SiH3SiH2 adsorbed on Mo(321) precovered with 10.8 F per nm², 1.11 nm² cell by rev-vdW-DF2 (remark: an adsorbed state may be short-lived) -> shortest bond from adsorbate Si to surface Mo 2.58 Å, shortest bond from adsorbate H to surface Mo 1.84 Å, longest Si-H bond length within the adsorbate 1.72 Å, Si-Si bond length within the adsorbate 2.38 Å
SiBr2N(CH3)2 adsorbed on Mo/Si-terminated tetragonal MoSi2(110) by rev-vdW-DF2 (remark: some starts fell apart, so it may be short-lived) -> shortest bond from adsorbate Si to surface Mo 2.50 Å, shortest bond from adsorbate Br to surface Mo 2.75 Å, C-H bond length within the adsorbate 1.16 Å, longest C-N bond length within the adsorbate 1.46 Å, N-Si bond length within the adsorbate 1.76 Å, longest Si-Br bond length within the adsorbate 2.63 Å